Computed values

Compound, Symmetry, System, Functional, Result
antifluorite Rb2S, Fm-3m, +1.5% uniaxial strain along [001], PW91, energy relative to the unstrained structure 0.832 meV/atom; uniaxial stress (tension positive) 0.430 GPa
layered alpha-AlLiO2, -, -4.5% uniaxial strain along [0001], PBEsol, energy relative to the unstrained structure 13.66 meV/atom; uniaxial stress (tension positive) -12.18 GPa
hexagonal LiO, P63/mmc, +1.5% biaxial strain in the (11-20) plane, PET-OMat-S (machine-learned potential), energy relative to the unstrained structure 1.782 meV/atom; avg. in-plane stress (+ = tension) 2.293 GPa
zinc-blende BP, F-43m, +1.6% uniaxial strain along [001], PET-MAD-S 1.6+D3(BJ) (machine-learned potential), energy relative to the unstrained structure 2.840 meV/atom; uniaxial stress (tension positive) 4.899 GPa